* CH2OH adsorbed on Mo(110) precovered with 1.1 PhMe per nm², 1.75 nm² of surface per periodic cell: rev-vdW-DF2 Bader charge on the adsorbate (net) -0.55 e, Δφ on adsorption -0.12 eV, highest adsorbate normal-mode frequency (harmonic approximation) 3406 1/cm
* F/Si(100)-(2×1) (1 ML, one F per dimer atom), C atom (in C4F5; bonded to 2 C and F) of reacted hexafluorobutadiene (split into C4F5 (on Si) and F (on Si)), adsorption density 0.85 nm⁻²: r²SCAN ΔSCF on r²SCAN+rVV10 geometries (remark: not checked against measurements; other products may be lower) core-level C 1s binding-energy shift relative to C bonded to 2 C and F in gaseous C4F6 -1.00 eV, initial-state part of the C 1s shift (relative to C bonded to 2 C and F in gaseous C4F6) 0.54 eV, final-state (screening) part of the C 1s shift (relative to C bonded to 2 C and F in gaseous C4F6) -1.54 eV
* polar orthorhombic Hf0.5Zr0.5O2 whose cation sites are 6.25% Al and 6.25% Gd, with 3.12% of the O sites vacant to compensate, stress-free, single Hf14Zr14Al2Gd2O62 special quasirandom structure, collective polarization reversal through the nonpolar tetragonal intermediate: HSE06 on r²SCAN+rVV10 geometries (remark: not checked against measurements; the tetragonal structure is distorted; the reversed state isn't stable) barrier height to the tetragonal (t) phase 5.9 meV per formula unit
* amorphous In-Ga-Zn oxide (In:Ga:Zn = 2:1:3), Zn atom (bonded to 4 O; 3.33 Å from the defect) at an O vacancy with one H 3.7 Å away (charge +1; as H on metal; the missing O was bonded to 3 In and 2 Zn; the metals nearest to the vacant site are Zn at 2.2 Å, In at 2.2 Å, In at 2.3 Å, In at 2.5 Å and Zn at 2.5 Å): r²SCAN (remark: not checked against measurements; a learned potential made the glass; without the cell's charged background, about 0.2 eV higher per unit of positive charge; with the core hole its sign may differ) initial-state ΔBE(Zn 1s) vs. the Zn mean in the defect-free film -0.30 eV, initial-state Zn 1s core-level binding energy shift relative to the same atom in the defect-free structure 0.02 eV
* Ge at the Σ13 symmetric tilt grain boundary of hcp Ru with boundary plane (31-40) and tilt axis [0001], solute coverage of one atom per 0.83 nm²: RPBE (remark: only its sign in r2SCAN was checked against measurements; the host has moments that may be an artifact) Rice-Wang ΔW_sep per solute, no solute migration to a better surface site after cleavage (< 0 embrittling) -0.87 eV
* α-Al2O3(0001) covered by 5.1 terminal F and 5.1 bridging F atoms per nm², etch step *AlF2 + HCl(g) → *AlF2-Cl + H (on 1 O) (HCl splitting its H-Cl bond), computational cell spanning 1.37 nm² in the surface plane: r²SCAN+rVV10 (remark: not checked against measurements) adsorption energy ΔE_ads of the unreacted species (more negative = more strongly bound) -0.46 eV, reaction energy ΔEr (product relative to isolated reactants) -0.35 eV
* monoclinic hafnia, Sn-Ta pair (Sn(Hf)–Ta(Hf)), spin-polarized, total moment 0 μB at charge state +1 and 1 μB at charge state 0, not the lowest-energy structure but a metastable one at charge state 0: r²SCAN (remark: one charge is never the lowest (negative U)) total mass-weighted distortion ΔQ (+1/0) 1.83 amu^½ Å, max. atomic displacement, +1/0 0.20 angstrom
* Mn substituting for Al at the Σ5 (210)[001] symmetric tilt grain boundary in CsCl-type NiAl, 1.36 solute atoms per nm²: r²SCAN + Landauer transport (remark: this method missed its lab check on pure metals' clean boundaries; what a magnetic solute adds depends strongly on the functional; may not be converged) spin-up areal resistance 1.69 fΩ m², AR_↓ 1.75 fΩ m²